Simulation summary

InGaZnO<sub>4</sub> (amorphous), O atom (neighbours Ga at 1.98 Å (which has 5 O), In at 2.08 Å (4 O), In at 2.16 Å (6 O), In at 2.32 Å (7 O); 4.0 Å from the defect) at an O vacancy (charge +2; the missing O was bonded to 1 In, 2 Ga and 1 Zn; nearest metals Ga at 2.2 Å, Ga at 2.2 Å, In at 2.3 Å, Zn at 2.7 Å and In at 3.3 Å) / r2SCAN with half a core hole (remark: such values missed their lab check; a learned potential made the glass) / O K-edge XAS onset shift vs. the same atom in the defect-free structure: 0.16 eV / O K-edge XAS spectral centroid relative to that of the same atom in the absence of the defect: -0.01 eV